SnZnSSe (P4/mmm), on the lattice of PbZnSSe | r2SCAN | density of states within about 0.2 eV of the Fermi level: 0.211 states/eV per atom | mean Fermi velocity: 8.264 10⁵ m/s
CuHgO2 (P3m1, #156) | RPBE | density of states within about 0.2 eV of the Fermi level: 0.930 states/eV per atom | mean Fermi velocity: 1.648 10⁵ m/s
CaCd2 (Imma, #74) | WC | density of states within about 0.2 eV of the Fermi level: 0.602 states/eV per atom
La2MoN2O2 (P-6m2, #187) | RPBE | density of states within about 0.2 eV of the Fermi level: 0.211 states/eV per atom